DFT results

Crystal	Symmetry	Case	Method	Remark	Result
C₂H₆N₁₀O₂	P-1	at 3 GPa	r²SCAN+D3(BJ)	doubtful: two programs disagree under rVV10	hole mass (harmonic mean over directions) 3.035 m_e
In₂Pb₃O₆	I4/mmm	-	DFT (r2SCAN)	-	hole mass (harmonic mean over directions) 1.367 m_e; median energy of the optical transitions 5.300 eV
Al₂B₄N₃As₃	Amm2	-	r²SCAN+D3(BJ)	-	hole mass (harmonic mean over directions) 0.417 m_e
LaY₃Ge₂Mo₂O₁₆	C2	-	DFT (r2SCAN)	doubtful	hole mass (harmonic mean over directions) 4.255 m_e